| Crystal | Space group | System | Theory | Remark | Result |
|---|---|---|---|---|---|
| Mo (molybdenum) | Im-3m | substitutional Pt on the Mo site at the maximum of the generalized stacking fault energy (GSFE) curve for 1/2[1-11] slip on the (110) plane | r²SCAN | - | QTAIM charge of Pt in the site adjacent to the fault plane -1.32 e; d_min(Pt–X) at the site nearest the fault plane, X = any neighboring atom 2.704 angstrom; Q_Bader(Pt), far from the fault -1.36 e; nearest-neighbor distance of Pt far from the fault 2.783 angstrom; ΔV_rel at a site remote from the fault plane -0.3 Å^3 |
| NiAl (nickel monoaluminide) | Pm-3m | substitutional Pt on the Al sublattice at an anti-phase boundary on (112), displacement vector 1/2[11-1] | r²SCAN | - | QTAIM charge of Pt in the site adjacent to the fault plane -2.06 e; d_min(Pt–X) at the site nearest the fault plane, X = any neighboring atom 2.479 angstrom; Q_Bader(Pt), far from the fault -1.48 e; nearest-neighbor distance of Pt far from the fault 2.599 angstrom; ΔV_rel at a site remote from the fault plane 2.8 Å^3 |
| one Pt atom on free-standing monolayer 1H-MoS2 with two S vacancies, one in each face and as close as they can be | - | where it lands | r2SCAN+rVV10 | - | q_Bader(Pt) -0.38 e; site-projected moment of Pt (Hirshfeld scheme) 0.00 Bohr magnetons; total magnetic moment 0 Bohr magnetons; distance of closest approach between Pt and Mo atoms 2.61 angstrom |
| RuAl (ruthenium aluminide) | Pm-3m | platinum diffusing by the vacancy mechanism, on the Al sublattice, in a pair with one Al vacancy | r²SCAN | a structure wasn't relaxed in its final electronic state | platinum Bader net charge in the minimum-energy state -0.73 e; magnetic moment of the platinum atom in the minimum-energy configuration 0.02 Bohr magnetons; ground-state relaxation volume 0.2 Å^3; d_min(Pt-Ru) in the lowest-energy configuration 2.57 angstrom; d_min(Pt-Al) in the lowest-energy configuration 2.84 angstrom |
| Pt/1T-PtS2 monolayer with one upper-face S monovacancy (one Pt atom, no substrate) | - | landing site for approach from below | r2SCAN+rVV10 | - | q_Bader(Pt) 0.14 e; site-projected moment of Pt (Hirshfeld scheme) 0.00 Bohr magnetons; total magnetic moment 0 Bohr magnetons; distance of closest approach between Pt and S atoms 2.15 angstrom; shortest Pt-Pt distance 2.64 angstrom |
| amorphous Pd78Cu6Si16 with one added Pt atom | - | initially placed in the largest voids and relaxed, averaged over sites | r²SCAN | a learned potential made the glass | Bader partial charge of platinum at the transition state of the lowest-activation-energy hop -0.62 e; Bader volume of Pt at the saddle point of the lowest-barrier hop 18.3 Å^3; magnetic moment on Pt at the transition state for the lowest-energy-barrier hop 0.0 Bohr magnetons; nearest-neighbor distance of Pt at the saddle point of the lowest-barrier hop 2.36 angstrom |
| amorphous Ta2N with one added Pt atom | - | initially placed in the largest voids and relaxed, averaged over sites | r²SCAN | a learned potential made the glass | QTAIM charge of Pt at the equilibrium position -1.57 e; Pt Bader volume at the local minimum 22.2 Å^3; Pt magmom, relaxed site 0.0 Bohr magnetons; separation of the platinum atom from its closest neighbor in the relaxed state 2.57 angstrom |
| ZrN (zirconium nitride) | Fm-3m | platinum-on-nitrogen substitution (Pt_N) | r²SCAN | - | Pt Bader charge -1.81 e; Pt magnetic moment 0.0 Bohr magnetons; relaxation volume ΔV_rel 17.3 Å^3; shortest platinum-zirconium distance 2.51 angstrom |
| uncovered (0001) face of ruthenium | - | Pt atom (bonded to 6 C, and to Ru of the surface) of intact adsorbed Pt(MeCp)Me3, adsorbed at an areal density of 0.99/nm² | r2SCAN on r2SCAN+rVV10 geometries | partly dissociated, with a bond stretched by over 18%; at best metastable, as a reacted form is lower | Bader effective charge of platinum in the ground state 0.34 e; Pt Bader charge (core-hole state, incl. hole charge) 0.30 e; core-hole-induced increase in the adsorbate's Bader electron count (overestimates CT) 0.89 |
| an extra Pt atom in amorphous Ta36Si14N50 | - | relaxed from the largest voids, mean over sites | r²SCAN | a learned potential made the glass | Bader partial charge of platinum at the transition state of the lowest-activation-energy hop -1.06 e; Bader volume of Pt at the saddle point of the lowest-barrier hop 22.4 Å^3; magnetic moment on Pt at the transition state for the lowest-energy-barrier hop 0.0 Bohr magnetons; nearest-neighbor distance of Pt at the saddle point of the lowest-barrier hop 2.16 angstrom |
| single Pt atom on freestanding monolayer 1H-MoSe2 with one Mo and three adjacent Se atoms removed from the upper face | - | adsorption from the upper side, relaxed | r2SCAN+rVV10 | - | q_Bader(Pt) -0.38 e; site-projected moment of Pt (Hirshfeld scheme) 0.00 Bohr magnetons; total magnetic moment 0 Bohr magnetons; distance of closest approach between Pt and Se atoms 2.41 angstrom; distance of closest approach between Pt and Mo atoms 2.95 angstrom |
| Pt adatom on freestanding h-BN monolayer with a B vacancy, biaxially stretched by 4% | - | adatom at its binding site | r2SCAN+rVV10 | - | q_Bader(Pt) 0.80 e; site-projected moment of Pt (Hirshfeld scheme) 0.57 Bohr magnetons; total magnetic moment 1 Bohr magnetons; distance of closest approach between Pt and N atoms 1.91 angstrom |
| single Pt atom on suspended single-layer 1H-MoTe2 with one V_Te in the top face | - | adsorption from the upper side, relaxed | r2SCAN+rVV10 | - | q_Bader(Pt) -0.62 e; site-projected moment of Pt (Hirshfeld scheme) 0.00 Bohr magnetons; total magnetic moment 0 Bohr magnetons; distance of closest approach between Pt and Mo atoms 2.61 angstrom |
| monoclinic HfO2(010) between Pt(111) electrodes | - | Pt atom (bonded to 9 Pt at 2.69 to 3.02 Å and 2 Hf at 3.13 to 3.29 Å; 0.3 Å outside the electrode's outer plane) in a stack | r²SCAN | one small model of the interface | Bader atomic charge Q_B(Pt) in the electronic ground state -0.34 e |
| TiSi2 | Fddd | Pt on Ti's site | r²SCAN | - | Pt Bader charge -1.20 e; Pt magnetic moment 0.0 Bohr magnetons; relaxation volume ΔV_rel -1.5 Å^3; shortest platinum-silicon distance 2.57 angstrom; shortest platinum-titanium distance 3.20 angstrom |